DFT results

[r2SCAN+rVV10] MgF2(110), top Mg atom (originally bonded to 5 F) carrying 2 Br (the surface has 2 F fewer), 1.58 nm² cell (remark: a state may be metastable): Mg Bader charge = 1.77 e, total Bader charge of the ligands = -1.63 e, outward displacement of the Mg atom = 0.12 Å, smallest bond length linking the magnesium atom to the surface = 1.94 Å, number of surface bonds retained by the Mg atom = 4
[r2SCAN+rVV10] 2H-molybdenum diselenide (space group P63/mmc, No. 194), Mg replacing Mo: Q_Bader(Mg), q = 0 = 1.67 e, Q_Bader(Mg), q = -1 = 1.67 e, Q_Bader(Mg), q = -2 = 1.67 e
[r2SCAN+rVV10] alpha-SnO (space group P4/nmm), interstitial Mg: Q_Bader(Mg), q = +2 = 1.71 e, Q_Bader(Mg), q = +1 = 1.71 e
[r²SCAN] α-Al2O3 (space group R-3c), interstitial Mg: Q_Bader(Mg), q = +2 = 1.72 e
[r²SCAN] polar orthorhombic zirconia, Mg replacing Zr: Q_Bader(Mg), q = 0 = 1.77 e, Q_Bader(Mg), q = -2 = 1.78 e
[r²SCAN] alpha-quartz germanium dioxide, Mg interstitial defect: Q_Bader(Mg), q = +2 = 1.77 e, Q_Bader(Mg), q = 0 = 1.77 e
[r²SCAN] bixbyite indium oxide, Mg replacing In, 24d Wyckoff site with 6 oxygen neighbors, average site–O distance 2.19 Å (remark: this charge state isn't settled): Q_Bader(Mg), q = +1 = 1.76 e, Q_Bader(Mg), q = -1 = 1.76 e
[r2SCAN+rVV10] bare MgO(100) surface, top Mg atom (originally bonded to 5 O) carrying 2 Cl and 2 NH3 (the surface has 2 H on its O atoms), 1.41 nm^2 surface supercell (remark: a state may be metastable): Mg Bader charge = 1.73 e, total Bader charge of the ligands = -1.81 e, outward displacement of the Mg atom = 2.15 Å, smallest bond length linking the magnesium atom to the surface = 1.97 Å, number of surface bonds retained by the Mg atom = 1
[r²SCAN] cubic scandium oxide (space group Ia-3, No. 206), Mg interstitial defect: Q_Bader(Mg), q = +2 = 1.72 e, Q_Bader(Mg), q = +1 = 1.72 e, Q_Bader(Mg), q = 0 = 1.72 e
[r2SCAN+rVV10] 2H-tungsten disulfide, Mg replacing W: Q_Bader(Mg), q = 0 = 1.69 e
[r2SCAN+rVV10] h-BN (space group P63/mmc), interstitial Mg: Q_Bader(Mg), q = +2 = 1.73 e, Q_Bader(Mg), q = +1 = 1.65 e
[r²SCAN] zinc-blende GaAs (space group F-43m), Mg on Ga's site: Q_Bader(Mg), q = -1 = 1.59 e
[r²SCAN] HfZrO4 (space group P-1), Mg on Hf's site, an ordered alloy: Q_Bader(Mg), q = 0 = 1.77 e, Q_Bader(Mg), q = -2 = 1.78 e
[r²SCAN] rutile tin dioxide, Mg replacing Sn (remark: this charge state isn't settled): Q_Bader(Mg), q = +2 = 1.76 e, Q_Bader(Mg), q = +1 = 1.76 e, Q_Bader(Mg), q = -1 = 1.77 e, Q_Bader(Mg), q = -2 = 1.77 e
[r²SCAN] cubic calcium fluoride, Mg replacing Ca: Q_Bader(Mg), q = 0 = 1.82 e, Q_Bader(Mg), q = -2 = 0.59 e
[r²SCAN] beta-Si3N4 (space group P63/m), Mg on Si's site (remark: this charge state isn't settled): Q_Bader(Mg), q = 0 = 1.71 e
[r2SCAN+rVV10] molybdenite (molybdenum disulfide) (space group P63/mmc, No. 194), Mg replacing Mo: Q_Bader(Mg), q = 0 = 1.69 e, Q_Bader(Mg), q = -1 = 1.69 e, Q_Bader(Mg), q = -2 = 1.69 e
[r²SCAN] YAG (YAG), Mg interstitial defect: Q_Bader(Mg), q = +2 = 1.73 e
[r2SCAN+rVV10] As2Se3 (space group C2/m), Mg on As's site, on the 4i site with 6 Se neighbours at a mean 2.68 Å: Q_Bader(Mg), q = -1 = 1.67 e
[r²SCAN] cubic strontium titanate, Mg replacing Sr: Q_Bader(Mg), q = +2 = 1.78 e, Q_Bader(Mg), q = 0 = 1.77 e
[r²SCAN] diamond-cubic germanium (space group Fd-3m, No. 227), Mg interstitial defect: Q_Bader(Mg), q = +2 = 1.64 e
[r²SCAN] CuAu-ordered Ga0.5Al0.5As (space group P-4m2, No. 115), Mg replacing Al, chemically ordered alloy: Q_Bader(Mg), q = -1 = 1.59 e
[r2SCAN+rVV10] (10-14) facet of MgCl2, top Mg atom (originally bonded to 5 Cl) carrying 1 hfac (the surface has 1 Cl fewer), 1.56 nm^2 surface supercell: Mg Bader charge = 1.75 e, total Bader charge of the ligands = -0.94 e, outward displacement of the Mg atom = 0.14 Å, smallest bond length linking the magnesium atom to the surface = 2.39 Å, number of surface bonds retained by the Mg atom = 4
[r2SCAN+rVV10] clean GaN(10-10) surface, reaction Mg (adatom) + Ga (top layer) → Mg (top layer) + Ga (adatom) (incorporation of an adatom), periodic surface cell, 1.32 nm²: Bader charge of the Mg atom (as an adatom) = 1.16 e, Bader charge of the Mg atom (in the top layer) = 1.70 e
[r2SCAN+rVV10] zinc-blende indium antimonide (space group F-43m, No. 216), Mg interstitial defect: Q_Bader(Mg), q = +2 = 1.59 e
[r²SCAN] ordered Ga0.125Al0.875N (space group Cm, No. 8), Mg replacing Al, ordered alloy, Wyckoff position 2a, coordinated by 4 N at an average distance of 1.90 Å: Q_Bader(Mg), q = -1 = 1.69 e
[r²SCAN] wurtzite aluminum nitride, Mg interstitial defect: Q_Bader(Mg), q = +2 = 1.67 e, Q_Bader(Mg), q = 0 = 1.66 e